We ran optB88-vdW on BeCd4S5 (space group I-4) (at a pressure of 0.5 GPa) and found that its calculated band gap is 1.43 eV. We ran GGA-PBEsol on NbTiAl (space group Imma) (remark: without LO-TO splitting) and found that its highest phonon wavenumber at q = 0 (without LO–TO splitting) is 493 cm-1. When SnPt4S3Se7 (space group P3m1) is calculated with r²SCAN, the calculated Eg (direct) is 0.744 eV. We ran HSE on Mg3Zn2Te5 (space group I-4m2) and found that its calculated band gap is 2.63 eV. We ran HSE on CGeSi4 (space group P3m1) and found that its enthalpy of formation is 0.32 eV per atom. When BaSrCdAs2 (space group Cmc2_1) (-3% (001) biaxial strain) is calculated with HSEsol (remark: without LO-TO splitting), the highest phonon wavenumber at q = 0 (without LO–TO splitting) is 202 cm-1. When Mg2ZnS3 (space group P6_3/mcm) is calculated with GGA-PBEsol (remark: without LO-TO splitting), the highest phonon wavenumber at q = 0 (without LO–TO splitting) is 372 cm-1. We ran optB88-vdW+SOC on Ti4HfC4 (space group I4/m) and found that its density of states N(E) averaged over approximately EF ± 0.2 eV is 0.293 states/eV per atom. When Ba2TiSnO6 (space group Fm-3m) is calculated with mBEEF, the enthalpy of formation is -2.93 eV per atom. When TlAt (space group Fm-3m) is calculated with PET-MAD-S 1.6 (machine-learned potential), the V/N is 46.9 A^3/atom. When Ba3CoO6 (space group C2/m) is calculated with PBEsol+SOC, the density of states N(E) averaged over approximately EF ± 0.2 eV is 0.679 states/eV per atom, the maximum spin magnetic moment on a single atom is 1.507 μB and the largest magnitude of the atomic orbital moment μL is 0.033 μB. We ran rSCAN on Ca2TiPbO6 (space group Fm-3m) and found that its electron band mass is 0.38 m0.